Calculated properties

## tetragonal titanium aluminide (TiAl) (space group No. 123), L1₀, uniaxial compressive stress along [110], all other stress components zero
RPBE results
remark: past the first instability in r2SCAN
σ_true (compression positive) at compressive strain ε = 14%: 33.5 GPa
σ_true (compression positive) at compressive strain ε = 16%: 41.9 GPa
σ_true (compression positive) at compressive strain ε = 18%: 52.1 GPa
σ_true (compression positive) at compressive strain ε = 20%: 63.1 GPa
σ_true (compression positive) at compressive strain ε = 22%: 75.7 GPa
σ_true (compression positive) at compressive strain ε = 24%: 90.1 GPa

## cubic cobalt aluminide (CoAl) (space group No. 221), under [111] uniaxial compressive stress
RPBE results
remark: past the first instability in r2SCAN
σ_true (compression positive) at compressive strain ε = 30%: 370.3 GPa

## cubic cadmium telluride (CdTe) (space group No. 216), under [111] uniaxial compressive stress
DFT (PBEsol) results
σ_true (compression positive) at compressive strain ε = 0.8%: 0.41 GPa
σ_true (compression positive) at compressive strain ε = 2%: 1.03 GPa
σ_true (compression positive) at compressive strain ε = 4%: 1.98 GPa
σ_true (compression positive) at compressive strain ε = 6%: 2.87 GPa
σ_true (compression positive) at compressive strain ε = 8%: 3.71 GPa
σ_true (compression positive) at compressive strain ε = 10%: 4.50 GPa

## cubic boron arsenide (BAs) (space group No. 216), under [111] uniaxial compressive stress
r2SCAN meta-GGA results
σ_true (compression positive) at compressive strain ε = 12%: 50.6 GPa
σ_true (compression positive) at compressive strain ε = 14%: 59.9 GPa
σ_true (compression positive) at compressive strain ε = 16%: 69.1 GPa
σ_true (compression positive) at compressive strain ε = 18%: 78.0 GPa
σ_true (compression positive) at compressive strain ε = 20%: 86.3 GPa
σ_true (compression positive) at compressive strain ε = 22%: 93.3 GPa

## PtAl2 (space group Fm-3m), fluorite-type structure, in compression along [111], other stresses relaxed
DFT (PBEsol) results
remark: the structure may change to another form before the highest stress; past the first instability in r2SCAN
σ_true (compression positive) at compressive strain ε = 24%: 25.9 GPa
σ_true (compression positive) at compressive strain ε = 26%: 26.3 GPa
σ_true (compression positive) at compressive strain ε = 28%: 32.0 GPa
σ_true (compression positive) at compressive strain ε = 30%: 40.6 GPa